First-principles data

Crystal & Case & Theory & Remark & Bader charge on the attacked As atom [e] & Bader charge of the leaving selenium [e] \\
\hline
amorphous As2Se3 & reaction As-Se + NH3 → As-NH2 + H-Se of one molecule with one As-Se bond, at one 2.41 Å bond picked as typical, with the attacked As bonded to 3 Se, and the leaving Se to 2 As at an angle of 94° to the bond, before the molecule comes & r2SCAN+rVV10 & a learned potential made the glass & 0.48 & -0.34 \\